Simulation summary

Calculations on FeTa2N3 in P63/mmc with r2SCAN yield a shear modulus of 185 GPa and a Young's modulus of 463 GPa. With r²SCAN+rVV10, we obtain for tetragonal Ru2SnZn(103) in P4/mmm a work function of 4.66 eV. Calculations on arsenopyrite-type RuSSb with DD-RSH-CAM with spin-orbit coupling yield a theoretical excess of the least direct gap over the band gap by DD-RSH-CAM of 0.19 eV. With r2SCAN, we obtain for orthorhombic IrVZr(102) in Amm2 a surface energy of 2.59 J/m². With r2SCAN, we obtain for tetragonal strontium nickel tungstate an energy of formation of -2.64 eV per atom. Calculations on trigonal Rb4Sb3Sc3Se8 in P-3m1 with r²SCAN+rVV10 yield a volume of 28.3 Å³ per atom. Calculations on monoclinic aluminium selenide (Al2Se3) in Cc with r2SCAN yield a shear modulus of 23 GPa and a Young's modulus of 57 GPa. With HSE06, we obtain for tetragonal H4PtRb2 in P42/mnm a theoretical least direct gap of 4.45 eV and a theoretical band gap with spin-orbit coupling of 4.14 eV. With r²SCAN+U, we obtain for Ca4Ni11FeO16 in R-3m an energy of formation of -1.70 eV per atom. Calculations on a Li dopant on a Mg site in tetragonal CdMgS4Si in I-4 with r²SCAN+rVV10, against HSE06's band edges yield a dopant acceptor level above the valence-band top of 0.82 eV and a defect's deepest level, from the nearer band edge of 0.82 eV. Calculations on monoclinic GaO6VY2 in P21/c with r2SCAN yield an energy of formation of -3.15 eV per atom. With r2SCAN, we obtain for orthorhombic Al4B32BaGe2TiW29 in Cmmm a net moment of 0.00 μB per atom. Calculations on monoclinic Mg2N3Ta in C2/c with r2SCAN yield a volume of 10.3 Å³ per atom. Calculations on Cs3InTa2F14 in P21/m with r2SCAN yield a theoretical least direct gap of 3.99 eV and a theoretical band gap with spin-orbit coupling of 3.86 eV. Calculations on monoclinic As4Li7V in C2/c with r²SCAN+rVV10 yield a shear modulus of 30 GPa and a Young's modulus of 73 GPa. With B3LYP, we obtain for trigonal C27Ca26Se9Th in P3m1 a density of 3.12 g/cm³ and an energy above competing phases of 105 meV/atom. With r2SCAN, we obtain for trigonal Cu3La2O2 in P-3m1 a density of 6.77 g/cm³, an energy above competing phases of 88 meV/atom, a cohesive energy of 5.34 eV/atom and a states at Fermi level of 0.38 per eV per atom. Calculations on tetragonal O4Zr3 in I-4m2 with r2SCAN yield a volume of 12.2 Å³ per atom. With r2SCAN, we obtain for tetragonal Be2Ni5Ta(111) in P4/mmm (nonmagnetic calculation) a surface energy of 2.47 J/m². With r2SCAN, we obtain for monoclinic Ni2Rh3 in P21/m an energy of formation of 0.04 eV per atom. Calculations on rhombohedral Ag9S8Sr3 in R3m with r2SCAN yield a volume of 22.1 Å³ per atom. With r2SCAN, we obtain for monoclinic Ac3AlO6(11-2) in P21/c a surface energy of 0.77 J/m². Calculations on a (100) slab of tetragonal pentaniobium trisilicide (Nb5Si3) in I4/mcm with r2SCAN yield a surface energy of 2.66 J/m². With r²SCAN+U+rVV10, we obtain for hexagonal Bi2O12W3 in P63 a volume of 16.4 Å³ per atom.